| Formula | Space group | System | Method | Remark | log10 of the equilibrium association constant K = [XY]/([X][Y]) in dilute solution at 100 °C (pair and free-solute concentrations per host atom) | log10 of the equilibrium association constant K = [XY]/([X][Y]) in dilute solution at 400 °C (pair and free-solute concentrations per host atom) |
|---|---|---|---|---|---|---|
| NiSi | Pnma | Pt_Ni–C_Ni pair (with C off-center), MnP type structure, 96-site supercell | RPBE on rescaled r2SCAN geometries | not checked against measurements; may include binding to the vacancy beside C; the interaction reaches far, so further shells and periodic images may matter; only an order of magnitude, with no vibrational entropy | 3.8 | 2.3 |
| Mo | Im-3m | pair of carbon and nitrogen interstitials, 108-site supercell | r2SCAN meta-GGA | not checked against measurements; the interaction reaches far, so further shells and periodic images may matter; only an order of magnitude, with no vibrational entropy | 5.7 | 3.5 |
| Cu | Fm-3m | pair of substitutional Mg and P atoms on the Cu sublattice, 108-site supercell | r2SCAN meta-GGA | not checked against measurements; only an order of magnitude, with no vibrational entropy | 2.0 | 1.8 |